DFT results

TiMnCoGe (space group F-43m), (110) surface, 4.1 Å film by SevenNet-0 (machine-learned potential) => surface energy 1.45 J m⁻²
tetragonal Mo₃Nb₂Ti (110) (space group No. 123), 9.0 Å film by HSE03 (remark: doubtful: it includes the strain energy of another functional's geometry) => surface energy 2.57 J m⁻²
tetragonal Bi₂MgNi₂Zr (110) (space group No. 122), 6.6 Å film by r²SCAN+rVV10 => surface energy 1.43 J m⁻²
tetragonal ordered Hf₀.₅Zr₀.₅Ga (001) (space group No. 119), 10.1 Å film by r²SCAN+rVV10 => surface energy 1.78 J m⁻²
tetragonal In₃Ni (100) (space group No. 136), 13.5 Å film by DFT-HSE06 (remark: doubtful: it includes the strain energy of another functional's geometry) => surface energy 0.74 J m⁻²
orthorhombic LaO₃Ti (100) (space group No. 62), 8.4 Å film by r²SCAN+D3(BJ)-ATM => surface energy 1.47 J m⁻²
monoclinic Mo₅Nb (010) (space group No. 12), 8.9 Å film by r²SCAN+SOC (remark: doubtful: it includes the strain energy of another functional's geometry) => surface energy 2.93 J m⁻²
orthorhombic PtSi₂Zr₂ (100) (space group No. 71), 3.8 Å film by DFT-HSE06 (remark: doubtful: it includes the strain energy of another functional's geometry) => surface energy 2.35 J m⁻²
hexagonal Pt₃Sn (101̄0) (space group No. 194), 9.8 Å film by LDA (VWN) (remark: doubtful: it includes the strain energy of another functional's geometry) => surface energy 1.47 J m⁻²
orthorhombic CrRh₅ (010) (space group No. 65), 22.4 Å film by DFT-PBEsol => surface energy 2.62 J m⁻²
cubic AgCaGaMg (110) (space group No. 216), 12.2 Å film by HSEsol (remark: doubtful: it includes the strain energy of another functional's geometry) => surface energy 0.78 J m⁻²
tetragonal ordered Mg₀.₅Zn₀.₅O (100) (space group No. 115), 4.9 Å film by DFT-PBEsol => surface energy 1.26 J m⁻²
Ti2RuNiGe2 (space group Pmn21), (110) surface, 9.7 Å film by PET-OMat-S (machine-learned potential) => surface energy 1.76 J m⁻²
KCdSbCl6 (space group P312), (11-20) surface, 10.3 Å film by MACE-MPA-0 (machine-learned potential) => surface energy 0.13 J m⁻²
IrCo3Ni (space group R3m), (11-20) surface, 7.7 Å film by MACE-MPA-0 (machine-learned potential) => surface energy 2.36 J m⁻²
hexagonal Au₂InLa (101̄0) (space group No. 194), 12.5 Å film by BEEF-vdW (remark: doubtful: it includes the strain energy of another functional's geometry) => surface energy 0.93 J m⁻²
hexagonal KSbZn (112̄0) (space group No. 187), 6.7 Å film by PET-OMat-S (machine-learned potential) => surface energy 0.34 J m⁻²
Li2PtAl (space group F-43m), (110) surface, 6.4 Å film by DFT-PBEsol => surface energy 1.20 J m⁻²
tetragonal Al₂PtSiSr (100) (space group No. 107), 6.3 Å film by DFT-HSE06 (remark: doubtful: it includes the strain energy of another functional's geometry) => surface energy 1.18 J m⁻²
monoclinic ordered LaP₀.₈Sb₀.₂ (100) (space group No. 12), 18.6 Å film by OFR2 (remark: doubtful: it includes the strain energy of another functional's geometry) => surface energy 1.41 J m⁻²
NbW4 (space group C2/m), (100) surface, 13.0 Å film by DFT-HSE06 (remark: doubtful: it includes the strain energy of another functional's geometry) => surface energy 3.89 J m⁻²
orthorhombic Ca₂MgO₃ (001) (space group No. 71), 14.6 Å film by DFT-r2SCAN => surface energy 1.60 J m⁻²
tetragonal Co₂FeNi (110) (space group No. 99), 3.5 Å film by MEAM (force field) => surface energy 1.99 J m⁻²
cubic Ra₂Sn (111) (space group No. 225), 9.8 Å film by r²SCAN+SOC => surface energy 0.30 J m⁻²